DFT results

formula & symmetry & method & unscreened Drude plasma frequency ħω_p [eV] & unscreened plasma energy (minimum over polarisation directions) [eV] & lowest plasmon energy [eV] & above-plasmon transparency window width [eV] & −ε_1/ε_2 at 633 nm & solar absorptance at zero transmittance [%] \\
\hline
ScTi2N3 & Immm & DFT-r2SCAN & 6.08 & 5.30 & 2.18 & 0.00 & 2.3 & 35 \\